Calculated properties

[r2SCAN+rVV10] monoclinic InSb2Se3S3 (P2/m): bulk modulus K = 32 GPa
[DFT-r2SCAN] LaScSi2B2O10 (Pc): bulk modulus K = 144 GPa
[DFT-r2SCAN] tetragonal Co2IrPd5Pt2 (P4/mmm): bulk modulus K = 214 GPa
[r2SCAN+rVV10] orthorhombic KLa2Te3 (Immm): bulk modulus K = 42 GPa